According to RPBE//r²SCAN+rVV10, the reaction Ru(EtCp)2 → Ru(EtCp)* + EtCp* (Ru(EtCp)2 = bis(ethylcyclopentadienyl)ruthenium) on adsorbate-free (010) face of NiSi (Miller indices referred to the Pnma cell with b shortest) (A = 1.13 nm² per cell) (remark: r2SCAN+rVV10 missed its lab check on barriers; a higher saddle may lie on the way; crowded by its periodic images; the adsorbed molecule has a nearly broken bond; the slab has a lower form) has an activation barrier from the adsorbed state of 0.20 eV.